Calculated properties

With HSE06+D3, we obtain for CB₄Cl₆O (R3m, #160) (+3% [11-20]/[0001] shear strain) (remark: doubtful) a hole mass (harmonic mean over directions) of 4.260 m_e.
Calculations on C8H8BrNS2 (P21) with rVV10 (remark: doubtful) yield a hole mass (harmonic mean over directions) of 5.749 m_e.
Calculations on Na₂AlH₅ (P4/mmm, #123) (+1.2% equibiaxial strain in (110)) with DFT (PBEsol) yield a hole mass (harmonic mean over directions) of 0.895 m_e, a median energy of the optical transitions of 6.632 eV, an energy relative to the unstrained cell of 0.477 meV/atom and a mean in-plane stress, positive in tension of 0.612 GPa.
Calculations on RbIF6 (R-3m) with HSE06 hybrid DFT (remark: doubtful) yield a hole mass (harmonic mean over directions) of 4.069 m_e.